Ba2PbS3 in P-3m1 was studied in PBEsol, where its VRH shear modulus G equals 26.32 GPa, its Young's modulus (Voigt–Reuss–Hill average) equals 67.32 GPa, its elastic constant C$_{11}$ equals 83.52 GPa, its elastic constant C$_{12}$ equals 28.36 GPa and its elastic constant C$_{13}$ equals 39.86 GPa.
Cd2 Hg4 S3 Se3 in P3m1 was studied in r2SCAN, where its VRH shear modulus G equals 14.48 GPa, its Young's modulus (Voigt–Reuss–Hill average) equals 39.87 GPa, its elastic constant C$_{11}$ equals 75.03 GPa, its elastic constant C$_{12}$ equals 47.76 GPa, its elastic constant C$_{13}$ equals 39.02 GPa and its elastic constant C$_{33}$ equals 85.03 GPa.
Ag2 Co1 Cu3 Sn6 in P3m1 was studied in MACE-MPA-0 (machine-learned potential), where its VRH shear modulus G equals 23.97 GPa, its Young's modulus (Voigt–Reuss–Hill average) equals 64.19 GPa, its elastic constant C$_{11}$ equals 94.99 GPa, its elastic constant C$_{12}$ equals 57.96 GPa, its elastic constant C$_{13}$ equals 46.11 GPa and its elastic constant C$_{33}$ equals 107.9 GPa.
Ir1 Ru1 Sr1 in Imma was studied in SevenNet-0 (machine-learned potential), where its VRH shear modulus G equals 30.98 GPa, its Young's modulus (Voigt–Reuss–Hill average) equals 86.28 GPa, its Voigt-Reuss-Hill Poisson ratio ν$_{VRH}$ equals 0.393, its polycrystalline longitudinal sound velocity equals 4.026 km/s, its transverse wave speed c$_{T}$ in a polycrystalline solid equals 1.694 km/s and its Debye temperature (elastic) equals 211.8 K.
Ni7 W1 in Fm$\bar{3}$m was studied in MEAM (force field), where its VRH shear modulus G equals 113.8 GPa, its Young's modulus (Voigt–Reuss–Hill average) equals 297.6 GPa, its elastic constant C$_{11}$ equals 354.0 GPa, its elastic constant C$_{12}$ equals 209.2 GPa, its elastic constant C$_{44}$ equals 154.2 GPa and its Voigt-Reuss-Hill Poisson ratio ν$_{VRH}$ equals 0.307.
BaPbZr2O6 in Pmm2 was studied in SevenNet-l3i5 (machine-learned potential), where its VRH shear modulus G equals 62.04 GPa, its Young's modulus (Voigt–Reuss–Hill average) equals 159.7 GPa, its Voigt-Reuss-Hill Poisson ratio ν$_{VRH}$ equals 0.287, its polycrystalline longitudinal sound velocity equals 5.553 km/s, its transverse wave speed c$_{T}$ in a polycrystalline solid equals 3.036 km/s and its Debye temperature (elastic) equals 405.4 K.
Within PET-OMat-S (machine-learned potential), In1 Li8 in I4/mmm (remark: doubtful: it relaxed to a cell whose proportions differ from the given one's by over 8%) is found to have a VRH shear modulus G of 6.61 GPa, a Young's modulus (Voigt–Reuss–Hill average) of 17.62 GPa, an elastic constant C$_{11}$ of 38.51 GPa, an elastic constant C$_{12}$ of -2.12 GPa, an elastic constant C$_{13}$ of 15.03 GPa and an elastic constant C$_{33}$ of 24.99 GPa.
Within PBEsol, As3 Ga4 Sb1 in P6$_{3}$mc (on the lattice of Ga4SbP3) is found to have a VRH shear modulus G of 40.40 GPa, a Young's modulus (Voigt–Reuss–Hill average) of 106.2 GPa, an elastic constant C$_{11}$ of 154.7 GPa, an elastic constant C$_{12}$ of 72.57 GPa and an elastic constant C$_{13}$ of 54.31 GPa.